First-principles data

The (001) surface of Sr2SnGe [P21/m] (ending in Sr over Ge) was studied in r2SCAN, where its direction-averaged surface stress (tensile positive) equals 0.6 N/m.
The (10-1) surface of low-temperature monoclinic BaBiO3 [P21/c] (ending in half a plane of O over O) was studied in r2SCAN, where its direction-averaged surface stress (tensile positive) equals 0.2 N/m.
A (100) slab of Te (tellurium) [C2/m] (terminated by a half-occupied layer of Te, with Te and Te beneath) was studied in r2SCAN+rVV10, where its direction-averaged surface stress (tensile positive) equals 0.6 N/m.
Within r2SCAN, a (110) slab of Mn5Co [Cmmm] (terminated by a half-occupied layer of Mn, with Mn, Mn and Co beneath) is found to have a direction-averaged surface stress (tensile positive) of 2.0 N/m.
A (131) slab of CaLa5Te6 [C2/m] (CaLa5Te6-terminated, with CaLa5Te6 beneath) was studied in r2SCAN+rVV10, where its direction-averaged surface stress (tensile positive) equals 1.2 N/m.
Within r2SCAN, a (110) slab of C15 ScIr2 [Fd-3m] (terminated by a half-occupied layer of Ir, with ScIr beneath) is found to have a direction-averaged surface stress (tensile positive) of 2.5 N/m.
A (112) slab of AgIn3As2S2 [P-4m2] (terminated by S (out of AsS), with In, As (out of AsS) and AgIn beneath) was studied in r2SCAN+rVV10, where its direction-averaged surface stress (tensile positive) equals 0.4 N/m.
A (10-11) slab of hexagonal samarium trihydride [P-3c1] (terminated by 2 H, with H and Sm beneath) was studied in r2SCAN (remark: 4f levels left out), where its direction-averaged surface stress (tensile positive) equals 0.7 N/m.
Within r2SCAN, a (0001) slab of InP3 (indium triphosphide) [R-3m] (In-terminated, with 3 P beneath) is found to have a direction-averaged surface stress (tensile positive) of 0.4 N/m.
Within r2SCAN, a (10-17) slab of Ta4Nb3 [R-3m] (Ta4Nb3-terminated, with Ta4Nb3 beneath) is found to have a direction-averaged surface stress (tensile positive) of 2.5 N/m.
Within r2SCAN+rVV10, the (0001) surface of Sb2Se3 [R-3c] (ending in Sb over 3 Se) is found to have a direction-averaged surface stress (tensile positive) of 0.1 N/m.
Within r2SCAN, a (101) slab of HfS2 (hafnium disulfide) [P2_1/m] (S-terminated, with S and Hf beneath) is found to have a direction-averaged surface stress (tensile positive) of 1.3 N/m.
A (112) slab of D022 VNi3 (VNi3-terminated, with VNi3 beneath) was studied in r2SCAN, where its direction-averaged surface stress (tensile positive) equals 2.7 N/m.
Within r2SCAN+rVV10, a (11-2) slab of La3Y2ScTe6 [C2/m] (La3Y2ScTe6-terminated, with La3Y2ScTe6 beneath) is found to have a direction-averaged surface stress (tensile positive) of 2.2 N/m.
The (013) surface of SrAu2P4 [Fddd] (ending in half a plane of SrAu2 over P) was studied in r2SCAN, where its direction-averaged surface stress (tensile positive) equals 0.3 N/m.
A (100) slab of NdZnAsO [P4/nmm] (NdZnAsO-terminated, with NdZnAsO beneath) was studied in r2SCAN (remark: 4f levels left out), where its direction-averaged surface stress (tensile positive) equals 0.2 N/m.